DFT results

- HfZrW2C4 [C2/m]: HSE06 (remark: doubtful: it includes the strain energy of another functional's geometry) heat of formation -0.49 eV per atom
- CrAu$_{12}$In$_3$ [P4/mmm]: r2SCAN lattice constant a 4.188 Å, c 16.48 Å
- G-phase Ti$_6$Ni$_7$Al$_{16}$, Sn-on-Al substitution (Sn$_\text{Al}$) (12-fold site), 1 of 16 replaced: PBEsol substitution energy 1.01 eV
- Pd$_7$Al$_3$ [C2/m], (110) surface, film 7.7 angstroms in thickness: r²SCAN+D3(BJ) workfunction 4.52 eV
- double perovskite La$_2$NiPtO$_6$: HSE12s computed electronic band gap 3.90 eV
- ordered Cd$_{0.6}$Zn$_{0.4}$S$_{0.4}$Te$_{0.6}$ [Cm], neutral vacant S site (Va$_\text{S}$) (next to 3 Cd and 1 Zn), supercell of 30 atoms: PBEsol computed largest spacing between adjacent energy levels near the Fermi level 0.437 eV, computed HOMO-LUMO gap 0.437 eV
- TiPd [P4/mmm]: r2SCAN density of states within about 0.2 eV of the Fermi energy 1.112 states/eV per atom, average Fermi velocity 3.862 10⁵ m/s
- MgV$_4$O$_8$ [Pm], neutral vacant O site (Va$_\text{O}$) (site 5 of 8), supercell of 26 atoms: HSE06 total spin moment m$_s$ of the cell 12 μ_B, largest single-site spin moment (m$_{max}$) 1.592 μ_B
- Mg$_2$AgInSe$_4$ [I$\bar{4}$2m]: DD-r²SCANH computed largest spacing between adjacent energy levels near the Fermi level 2.695 eV, computed HOMO-LUMO gap 2.695 eV
- Bi2Se2Te, sheet: HSE06 (remark: doubtful) IP 5.84 eV
- TeSe$_5$ [C2], (100) surface, film 10.5 angstroms in thickness: HSE06@PBE computed direct band gap 1.499 eV
- M-type GdTaO4 [C2/c], (010) surface, 5.5 Å film: r2SCAN largest single-site spin moment (m$_{max}$) 6.906 μ_B